## wurtzite AlN (P63mc), O on N's site next to S on N's site, charge +1, spin 1/2, about C1 symmetry, nucleus: Al with 4 N at 1.88 to 1.91 Å, 3.25 Å from the atom with the most spin
DD-PBE0 on HSE06 geometries results
remark: this charge is never the stable one; the isotropic part lacks core polarization
isotropic ²⁷Al hyperfine coupling a: 29.0 MHz
axial ²⁷Al hyperfine coupling b (A∥ = a + 2b): 1.51 MHz

## α-Al2O3 (R-3c), Ca on Al's site next to Hf on Al's site, charge +1, spin 1/2, about C1 symmetry, nucleus: Al with 6 O at 1.80 to 2.01 Å, 1.97 Å from the atom with the most spin
r²SCAN on HSE06 geometries results
remark: the isotropic part lacks core polarization
isotropic ²⁷Al hyperfine coupling a: -13.7 MHz
axial ²⁷Al hyperfine coupling b (A∥ = a + 2b): -0.54 MHz